DFT results

With r2SCAN, we obtain for the (101) surface of Ti2TaCo3 (space group P4/mmm) (5.5 Å slab) a WF of 3.8 eV.

With r²SCAN+rVV10, we obtain for the (11-20) surface of TlCdCrCl6 (space group P312) (13.0 Å film) an IP of 7.2 eV.

Calculations on the (010) surface of V5Ni (space group Cmmm) (12.0 Å slab) with MEAM (force field) yield a surface energy per unit area of 2.2 J/m2.

With HSE06, we obtain for fluorine substituting for boron (site 3 of 3) in hP12-tungsten diboride (space group P6_3/mmc) (on 1 of 32 sublattice sites) a substitution energy E_sub of 2.0 eV.

With MACE-MPA-0 (machine-learned potential), we obtain for titanium substituting for hafnium in MgHf2Ga9 (space group P4/mmm) (on 1 of 8 sublattice sites) a substitution energy E_sub of 0.2 eV.

With rev-vdW-DF2, we obtain for HfTiSSe3 (space group C2/m) (remark: doubtful: it includes the strain energy of another functional's geometry) a ΔEf of -1.4 eV per atom.

Calculations on a sheet of HfZr3Se8 (space group R-3m) (3 layers) with HSE06+D3 yield an IP of 6.1 eV.

Calculations on a neutral copper interstitial in LaCu2Zn2 (space group I4/mmm) (25-atom supercell) with HSE06 yield a near-Fermi-level density of states (DOS, window half-width ≈ 0.4 eV) of 0.488 states/eV per atom.

Calculations on platinum substituting for iridium in rutile iridium dioxide (on 1 of 8 sublattice sites) with optB88-vdW yield a near-Fermi-level density of states (DOS, window half-width ≈ 0.4 eV) of 0.472 states/eV per atom.

Calculations on Zn substituting for Nb in InNbO4 (space group P2/c) (1 in 4) with PBEsol yield a total spin moment ms of the cell of 3 Bohr magnetons and a maximum site-projected spin moment of 0.588 Bohr magnetons.

Calculations on a neutral Y-on-Al antisite in Y3IrPd2Al3 (space group P31m) (27-atom cell) with HSE06 yield a near-Fermi-level density of states (DOS, window half-width ≈ 0.4 eV) of 0.543 states/eV per atom.

With r²SCAN+D3(BJ)-ATM, we obtain for the (010) surface of Bi2SSe2 (space group Pnma) (8.1 Å slab) an E_vac − E_CBM of 3.9 eV.